Simulation summary

Q: What does r²SCAN+rVV10 shifted to the HSE06 gap give for Ag2SiSe3 (Cmc21)?
A: The calculated onset above band gap is 0.38 eV, the onset of direct absorption at 10 per μm is 2.53 eV, the direct absorption at 589 nm is 3.2 per μm and the efficiency of an ideal solar cell 0.5 μm thick by direct absorption is 19.2 %.

Task: estimate the r²SCAN+rVV10 shifted to the HSE06 gap result for the cesium gold thorium selenide Cs2Au2ThSe4 (C2/m).
Answer: calculated onset above band gap 0.22 eV, onset of direct absorption at 10 per μm 2.53 eV, direct absorption at 589 nm 2.1 per μm and efficiency of an ideal solar cell 0.5 μm thick by direct absorption 22.3 %

Task: estimate the r²SCAN shifted to the HSE06 gap result for the strontium silver scandium selenide SrAgScSe3 (C2/m).
Answer: calculated onset above band gap 0.90 eV, onset of direct absorption at 10 per μm 2.64 eV, direct absorption at 589 nm 1.2 per μm and efficiency of an ideal solar cell 0.5 μm thick by direct absorption 13.5 %

Q: What does r²SCAN+rVV10 shifted to the HSE06 gap give for C24H24FeN6O2Se2 (P-1)?
A: The calculated onset above band gap is 0.10 eV, the onset of direct absorption at 10 per μm is 4.49 eV, the direct absorption at 589 nm is 0.00 per μm and the efficiency of an ideal solar cell 0.5 μm thick by direct absorption is 10.4 %.

Q: What does r²SCAN shifted to the HSE06 gap give for CmZnSbO (P4/nmm)?
A: The calculated onset above band gap is 0.98 eV, the onset of direct absorption at 10 per μm is 2.27 eV, the direct absorption at 589 nm is 8.5 per μm and the efficiency of an ideal solar cell 0.5 μm thick by direct absorption is 12.6 %.

Q: What does r²SCAN shifted to the HSE06 gap + SOC give for the yttrium silver bismuth selenide Y2Ag3BiSe6 (C2/m)?
A: The calculated onset above band gap is 0.37 eV, the onset of direct absorption at 10 per μm is 1.86 eV, the direct absorption at 589 nm is 27 per μm and the efficiency of an ideal solar cell 0.5 μm thick by direct absorption is 22.0 %.

Task: estimate the r²SCAN+rVV10 shifted to the HSE06 gap result for C20H16Cu2N4O21V8 (P-1).
Answer: calculated onset above band gap 0.11 eV, onset of direct absorption at 10 per μm 2.14 eV, direct absorption at 589 nm 7.8 per μm and efficiency of an ideal solar cell 0.5 μm thick by direct absorption 19.1 %

Task: estimate the r²SCAN shifted to the HSE06 gap result for CsRe(PO4)2 (P-3).
Answer: calculated onset above band gap 0.16 eV, onset of direct absorption at 10 per μm 1.89 eV and efficiency of an ideal solar cell 0.5 μm thick by direct absorption 17.8 %